DFT results

adsorbed NH3 on Mo(110) with preadsorbed N(CH3)2 at 2.7 per nm² (1.12 nm² of surface per periodic cell) was studied in rev-vdW-DF2, where its net Bader charge on the adsorbate equals 0.03 e, its work function change on adsorption equals -0.36 eV and its highest harmonic wavenumber of the adsorbate equals 3428 cm-1. CH adsorbed on Ru(0001) precovered with 3.9 O per nm² (1.02 nm² cell) was studied in rev-vdW-DF2, where its net Bader charge on the adsorbate equals -0.41 e, its work function change on adsorption equals -0.09 eV and its highest harmonic wavenumber of the adsorbate equals 2979 cm-1. Within rev-vdW-DF2, RhH(PF3)3 on Rh(111) is found to have a net Bader charge on the adsorbate of -0.20 e, a work function change on adsorption (one adsorbate per 1.57 nm²) of 0.21 eV and a highest harmonic wavenumber of the adsorbate of 1087 cm-1. Within r2SCAN+rVV10, Hf(OiPr)4 adsorbed on TiN(111), with a full layer of O in the places of the next N, and H on one O in three (undissociated, 0.62 molecules/nm²) (remark: an idealized termination) is found to have a net Bader charge on the adsorbate of 0.13 e and a work function change on adsorption of -0.31 eV. amorphous SiO2 with 4.1 F per nm², with adsorbed SiH4 (undissociated, 0.69 molecules/nm²) was studied in r2SCAN+rVV10 (remark: one small patch, and a learned potential made the glass; the surface is metastable, as it has a lower form), where its net Bader charge on the adsorbate equals 0.02 e and its vacuum level shift on adsorption equals -0.02 eV. cyclo[C(CHCH2)CHCHCHCH] adsorbed on Ir(111) was studied in rev-vdW-DF2, where its net Bader charge on the adsorbate equals -0.24 e, its work function change on adsorption (one adsorbate per 1.03 nm²) equals -1.24 eV and its highest harmonic wavenumber of the adsorbate equals 3102 cm-1.